DFT results

At the PBEsol level, MgCaGe (P63/mmc, #194) shows a formation energy per atom of -0.52 eV/atom.
At the r2SCAN+rVV10 level, V4GePN2 (P-6m2, #187) shows a formation energy per atom of -0.95 eV/atom.
At the r2SCAN level, aluminum monoxycarbide (Al2CO) (P-4m2, #115) shows a formation energy per atom of -1.47 eV/atom.
According to PBEsol, InAgSTe (I212121, #24) has a formation energy per atom of -0.30 eV/atom.